Q: What does r2SCAN+rVV10 give for Ra2OIF (C2/m)?
A: The effective mass of electrons at an angle of 5° to the crystallographic c axis is 0.39 m_e and the electron effective mass perpendicular to that direction is 0.34 m_e.

Q: What does r2SCAN+rVV10 give for C12H6N4O2S (P-1)?
A: The electron effective mass along a direction 20° from [111] is 2.3 m_e, the electron effective mass along a direction 23° from [01−1] is 2.8 m_e and the electron effective mass at 36° from the normal to the bc plane is 4.0 m_e.

Task: estimate the r²SCAN result for PmBiO4 (C2/c).
Answer: effective mass of electrons at an angle of 5° to the crystallographic c axis 0.32 m_e, electron effective mass along b 0.43 m_e and electron effective mass at 5° from the normal to the bc plane 0.47 m_e

Q: What does r²SCAN give for Fr2RaAm2O7 (I4/mmm)?
A: The in-plane (ab) electron effective mass is 2.6 m_e.

Q: What does r²SCAN give for Nb2OsPtSn2 (I-42d)?
A: The in-plane (ab) electron effective mass is 0.31 m_e and the electron effective mass along the c axis is 0.29 m_e.

Q: What does r2SCAN+rVV10 give for KTlRuCl6 (C2)?
A: The electron effective mass along b is 12 m_e, the electron effective mass along a direction 14° from [101] is 19 m_e and the electron effective mass along a direction 3° from [10−1] is 25 m_e.

Task: estimate the r2SCAN+rVV10 result for Rb2BaCdSb2 (Pmc21).
Answer: m_e* along a 0.11 m_e, electron effective mass along the c axis 0.18 m_e and electron effective mass along b 0.24 m_e

Task: estimate the r2SCAN+U result for CaVP2O7 (P21/c).
Answer: electron effective mass along a direction 9° from [101] 0.48 m_e, electron effective mass along b 0.54 m_e and electron effective mass along a direction 5° from [10−1] 0.58 m_e